Calculated properties

crystal, space group, method, remark, result
(331) Ti2ReHg surface, Fm-3m, r2SCAN+rVV10, -, surface energy γ 2.27 J/m2
VMoO5, P4/n, Boltzmann equation in r2SCAN+U+rVV10, without scattering by spins, "lattice thermal conductivity along the least conductive direction at 300 K (BTE, r2SCAN+U) 2.93 W m-1 K-1; κ_L,max/κ_L,min at 300 K from the r²SCAN+U phonon BTE 2.44; average lattice thermal conductivity at 300 K from the Boltzmann transport equation with r2SCAN+U 5.73 W m-1 K-1; orientationally averaged lattice contribution to the thermal conductivity for a crystallite size of 50 nm at 300 K (vdW-corrected r2SCAN+U) 3.5 W m-1 K-1"
La3YO6, Ia-3, "r2SCAN with the gap of HSE06, with independent particles", -, largest principal refractive index in the long-wavelength limit 1.94; Wemple–DiDomenico oscillator energy 9.7 eV
(42-1) Mg2NiTa2O8 surface, C2/m, r2SCAN, -, surface energy γ 1.07 J/m2